Computed values

Crystal & Symmetry & Theory & Result \\
\hline
ZrTa$_2$ & Fd$\bar{3}$m & r²SCAN & unscreened intraband plasma energy 4.25 eV; lowest plasmon frequency 18.99 eV; α$_s$ (opaque sample) 38 %; luminous transmittance of a 10 nm thick film 15 %; average interband ε₂ between 800 and 2500 nm 34 \\
V$_3$WRu$_2$ & Cmmm & r²SCAN & unscreened intraband plasma energy 3.92 eV; minimum unscreened plasma energy over polarizations 3.79 eV; lowest plasmon frequency 11.53 eV; α$_s$ (opaque sample) 34 %; luminous transmittance of a 10 nm thick film 11 %; width of the hyperbolic region 0.00 eV \\
RuTa$_3$S$_6$ & P6$_3$22 & r²SCAN & unscreened intraband plasma energy 1.89 eV; minimum unscreened plasma energy over polarizations 1.44 eV; lowest plasmon frequency 22.51 eV; α$_s$ (opaque sample) 60 %; luminous transmittance of a 10 nm thick film 41 %; width of the hyperbolic region 0.00 eV \\
MgZn & Pnma & r²SCAN & unscreened intraband plasma energy 6.72 eV; minimum unscreened plasma energy over polarizations 6.19 eV; lowest plasmon frequency 11.67 eV; LSPR quality factor −ε′/ε″ (λ = 633 nm) 0.77; α$_s$ (opaque sample) 23 %; luminous transmittance of a 10 nm thick film 11 % \\
Sc3Cu4Ga2 & P-3m1 & r²SCAN & unscreened intraband plasma energy 3.53 eV; minimum unscreened plasma energy over polarizations 3.43 eV; lowest plasmon frequency 14.14 eV; LSPR quality factor −ε′/ε″ (λ = 633 nm) 0.18; α$_s$ (opaque sample) 45 %; luminous transmittance of a 10 nm thick film 30 % \\
Ca3Ag2In7 & R-3m & r²SCAN & unscreened intraband plasma energy 5.27 eV; minimum unscreened plasma energy over polarizations 3.94 eV; lowest plasmon frequency 10.92 eV; LSPR quality factor −ε′/ε″ (λ = 633 nm) 0.60; α$_s$ (opaque sample) 29 %; luminous transmittance of a 10 nm thick film 23 % \\
WFeAl & I4mm & r²SCAN & unscreened intraband plasma energy 4.04 eV; lowest plasmon frequency 21.75 eV; α$_s$ (opaque sample) 47 %; luminous transmittance of a 10 nm thick film 18 %; average interband ε₂ between 800 and 2500 nm 23 \\
BaCa2YPd & P4/mmm & r²SCAN & unscreened intraband plasma energy 2.27 eV; minimum unscreened plasma energy over polarizations 1.97 eV; lowest plasmon frequency 7.74 eV; LSPR quality factor −ε′/ε″ (λ = 633 nm) 0.40; α$_s$ (opaque sample) 42 %; luminous transmittance of a 10 nm thick film 39 % \\
BaAuGa$_2$Sn & Imm2 & r²SCAN & unscreened intraband plasma energy 4.33 eV; minimum unscreened plasma energy over polarizations 3.55 eV; lowest plasmon frequency 11.55 eV; LSPR quality factor −ε′/ε″ (λ = 633 nm) 0.08; α$_s$ (opaque sample) 39 %; luminous transmittance of a 10 nm thick film 25 % \\
BaPt2InGa & P4/nmm & r²SCAN & unscreened intraband plasma energy 4.77 eV; minimum unscreened plasma energy over polarizations 3.41 eV; lowest plasmon frequency 11.63 eV; LSPR quality factor −ε′/ε″ (λ = 633 nm) 0.63; α$_s$ (opaque sample) 37 %; luminous transmittance of a 10 nm thick film 36 % \\
CaLa3Zn2 & Pmc21 & r²SCAN & unscreened intraband plasma energy 2.15 eV; minimum unscreened plasma energy over polarizations 1.93 eV; lowest plasmon frequency 11.06 eV; LSPR quality factor −ε′/ε″ (λ = 633 nm) 0.39; α$_s$ (opaque sample) 37 %; luminous transmittance of a 10 nm thick film 24 % \\
Pd$_2$PtBi$_2$ & R$\bar{3}$m & r²SCAN & unscreened intraband plasma energy 6.07 eV; minimum unscreened plasma energy over polarizations 5.42 eV; lowest plasmon frequency 11.18 eV; LSPR quality factor −ε′/ε″ (λ = 633 nm) 0.65; α$_s$ (opaque sample) 31 %; luminous transmittance of a 10 nm thick film 25 % \\
Hf$_2$Ni$_3$CuIn$_2$ & P3m1 & r²SCAN & unscreened intraband plasma energy 3.71 eV; minimum unscreened plasma energy over polarizations 2.36 eV; lowest plasmon frequency 13.69 eV; α$_s$ (opaque sample) 49 %; luminous transmittance of a 10 nm thick film 27 %; width of the hyperbolic region 0.00 eV \\
Ti$_4$RhCu & P4/mmm & r²SCAN & unscreened intraband plasma energy 3.35 eV; minimum unscreened plasma energy over polarizations 2.14 eV; lowest plasmon frequency 11.43 eV; α$_s$ (opaque sample) 40 %; luminous transmittance of a 10 nm thick film 16 %; width of the hyperbolic region 0.00 eV \\
NiPt2Zn & Cmmm & r²SCAN & unscreened intraband plasma energy 6.11 eV; minimum unscreened plasma energy over polarizations 5.58 eV; LSPR quality factor −ε′/ε″ (λ = 633 nm) 0.31; α$_s$ (opaque sample) 33 %; luminous transmittance of a 10 nm thick film 21 %; width of the hyperbolic region 0.00 eV \\
Ti$_3$TaC$_4$ & Pm$\bar{3}$m & r²SCAN & unscreened intraband plasma energy 5.26 eV; lowest plasmon frequency 23.19 eV; α$_s$ (opaque sample) 52 %; luminous transmittance of a 10 nm thick film 29 %; average interband ε₂ between 800 and 2500 nm 7.8 \\
Y2RuZn4 & P4/nmm & r²SCAN & unscreened intraband plasma energy 1.93 eV; lowest plasmon frequency 13.98 eV; α$_s$ (opaque sample) 44 %; luminous transmittance of a 10 nm thick film 19 %; width of the hyperbolic region 0.00 eV; average interband ε₂ between 800 and 2500 nm 29 \\
Ni3Pt & P63/mmc & r²SCAN & unscreened intraband plasma energy 5.82 eV; LSPR quality factor −ε′/ε″ (λ = 633 nm) 0.76; α$_s$ (opaque sample) 29 %; luminous transmittance of a 10 nm thick film 22 %; width of the hyperbolic region 0.00 eV; average interband ε₂ between 800 and 2500 nm 47 \\
MnFeZn & I4mm & r²SCAN & unscreened intraband plasma energy 5.84 eV; minimum unscreened plasma energy over polarizations 5.72 eV; lowest plasmon frequency 13.93 eV; LSPR quality factor −ε′/ε″ (λ = 633 nm) 0.28; α$_s$ (opaque sample) 36 %; luminous transmittance of a 10 nm thick film 29 % \\
CaZn$_{11}$Al & C2/m & r²SCAN & unscreened intraband plasma energy 5.70 eV; minimum unscreened plasma energy over polarizations 4.86 eV; lowest plasmon frequency 12.21 eV; LSPR quality factor −ε′/ε″ (λ = 633 nm) 0.58; α$_s$ (opaque sample) 25 %; luminous transmittance of a 10 nm thick film 11 % \\
Mg$_2$NiRh$_2$PdZn$_2$ & P$\bar{4}$m2 & r²SCAN & unscreened intraband plasma energy 5.32 eV; minimum unscreened plasma energy over polarizations 5.23 eV; lowest plasmon frequency 13.35 eV; LSPR quality factor −ε′/ε″ (λ = 633 nm) 0.27; α$_s$ (opaque sample) 40 %; luminous transmittance of a 10 nm thick film 27 % \\
Pd3SnTe & Pmmn & r2SCAN+rVV10 & unscreened intraband plasma energy 4.54 eV; minimum unscreened plasma energy over polarizations 2.01 eV; lowest plasmon frequency 16.01 eV; LSPR quality factor −ε′/ε″ (λ = 633 nm) 0.59; α$_s$ (opaque sample) 36 %; luminous transmittance of a 10 nm thick film 30 % \\
Ba2MgAg6Al & R-3m & r²SCAN & unscreened intraband plasma energy 3.60 eV; minimum unscreened plasma energy over polarizations 2.83 eV; lowest plasmon frequency 7.70 eV; LSPR quality factor −ε′/ε″ (λ = 633 nm) 1.2; α$_s$ (opaque sample) 33 %; luminous transmittance of a 10 nm thick film 44 % \\
Pd$_2$Cu$_2$Ag$_7$ & C2/m & r²SCAN & unscreened intraband plasma energy 6.30 eV; minimum unscreened plasma energy over polarizations 5.96 eV; LSPR quality factor −ε′/ε″ (λ = 633 nm) 0.74; α$_s$ (opaque sample) 29 %; luminous transmittance of a 10 nm thick film 36 %; width of the hyperbolic region 0.00 eV \\